Calculated properties

monoclinic BiRhCl6 (C2, #5) by r²SCAN+rVV10 → density of states effective mass of holes 3.5 m₀, VB effective density of states at 300 K 1.7e+20 cm^-3, splitting of the top two valence bands 0.42 eV
tetragonal Sr2Ga3Al4Ge (P-4m2, #115) by DFT-r2SCAN → colour parameter L* 81, a* 0.00, CIE b* -3, metric chroma C*ab 3